Calculated properties

* scandium niobate (space group C2/m, #12): GGA-PBEsol net magnetization 0.0 μB/atom
* Li4Mg5Zn16Se21Cl4 (space group I-4m2, #119): r²SCAN net magnetization 0.0 μB/atom
* HgZn2Be2Te5 (space group I-4m2, #119): r2SCAN+rVV10 net magnetization 0.0 μB/atom
* Ba3B12Se2 (space group I4/mmm, #139): r²SCAN net magnetization 0.0 μB/atom
* RbKBa3Hf2O5ClF5 (space group P4/nmm): r2SCAN+rVV10 net magnetization 0.0 μB/atom
* sodalite-type Mg4P6N12S: r²SCAN net magnetization 0.0 μB/atom
* MoPd2 (space group P2/m, #10): r²SCAN net magnetization 0.0 μB/atom
* SrTaCN (space group P4/nmm, #129): r2SCAN+rVV10 net magnetization 0.0 μB/atom
* methane (space group I-42m, #121): r2SCAN+rVV10 net magnetization 0.0 μB/atom
* Zr10Pb3B16 (space group P3m1, #156): r²SCAN net magnetization 0.0 μB/atom
* CaAu3Cd2 (space group P63/mmc, #194): r²SCAN net magnetization 0.0 μB/atom
* Hg10Zn6MoO15(BO3) (space group P1, #1): r²SCAN (remark: the magnetic order is undecided) net magnetization 0.0 μB/atom